Computed values

Compound  Case  Method  Remark  Result
bare Si(100) in the p(2×2) buckled-dimer reconstruction  surface Si atom (bonded to 3 Si, and to O of the adsorbate; 0.4 Å below the adsorbate-free surface's top heavy atom) beside reacted W(CO)6 (split into C5O5W (on Si) and CO (on Si)), 0.85 nm⁻² coverage  r2SCAN ΔSCF on r2SCAN+rVV10 geometries  its lab check passed, but had no case like this; other products may be lower  core-level Si 2p3/2 binding energy (from the vacuum level of the adsorbate-free surface, calibrated to one measured line) 105.22 eV; core-level Si 2p3/2 binding-energy shift (relative to the substrate's own line) 0.97 eV; initial-state part of the Si 2p3/2 shift (relative to the substrate's own line) 0.88 eV; final-state (screening) part of the Si 2p3/2 shift (relative to the substrate's own line) 0.09 eV
Si0.5Ge0.5(100)-2×1 with 1 ML of H (one on every dimer atom)  surface Si atom (bonded to H and 2 Ge, and to O of the adsorbate; 0.3 Å above the adsorbate-free surface's top heavy atom) beside adsorbed atomic O, 0.82 nm⁻² coverage  r2SCAN ΔSCF on r2SCAN+rVV10 geometries  one random arrangement of the alloy; a bond of the surface opens  core-level Si 2p3/2 binding energy (from the vacuum level of the adsorbate-free surface, calibrated to one measured line) 105.05 eV; core-level Si 2p3/2 binding-energy shift (relative to the substrate's own line) 1.10 eV; initial-state part of the Si 2p3/2 shift (relative to the substrate's own line) 0.46 eV; final-state (screening) part of the Si 2p3/2 shift (relative to the substrate's own line) 0.64 eV
clean NiSi(010) (Pnma setting, b the shortest axis)  surface Si atom (bonded to 4 Ni and Si, and to C of the adsorbate; level with the adsorbate-free surface's top heavy atom) beside intact adsorbed Mo(CO)6, 0.89 nm⁻² coverage  RPBE ΔSCF on r2SCAN+rVV10 geometries  its lab check passed, but had no case like this; the thin slab distorts; the surface is metastable, as it has a lower form; at best metastable, as a reacted form is lower; a bond of the surface opens  core-level Si 2p3/2 binding energy (from the Fermi level, calibrated to one measured line) 99.33 eV; core-level Si 2p3/2 binding-energy shift (relative to the substrate's own line) -0.35 eV
amorphous SiO2 with 4.1 Si-CH3 per nm²  surface Si atom (bonded to 4 O; 2.2 Å below the adsorbate-free surface's top heavy atom) beside reacted Cl2 (split into CH3Cl (with CH3 from the slab, with no bond to the surface) and Cl (on Si)), coverage 0.69 per nm²  r2SCAN ΔSCF on r2SCAN+rVV10 geometries  its lab check passed, but had no case like this; one small patch, and a learned potential made the glass; other products may be lower  core-level Si 2p3/2 binding energy (from the vacuum level of the adsorbate-free surface, calibrated to one measured line) 108.09 eV; core-level Si 2p3/2 binding-energy shift (relative to the substrate's own line) 0.00 eV; initial-state part of the Si 2p3/2 shift (relative to the substrate's own line) -0.11 eV; final-state (screening) part of the Si 2p3/2 shift (relative to the substrate's own line) 0.11 eV